Formula; Space group; Functional; Result
Ga4PSb3; No. 156; LDA; electronic DOS in a window of about ±0.2 eV centered on the Fermi energy 0.054 states/eV per atom
Cu3Zn; I4/mmm; LDA; "electronic DOS in a window of about ±0.2 eV centered on the Fermi energy 0.278 states/eV per atom; average electron speed at the Fermi level 11.59 10⁵ m/s"